MgY2Ga2 (P4/mbm), neutral Mg vacancy, 30-atom cell, from the pure elements by SG4 (remark: doubtful: it includes the strain energy of another functional's geometry) => formation energy 2.23 eV
ordered TiIn0.8Ga0.2 (110) (P4/mmm), 6.2 Å film by r²SCAN+D3(BJ)-ATM => vacuum work function 4.19 eV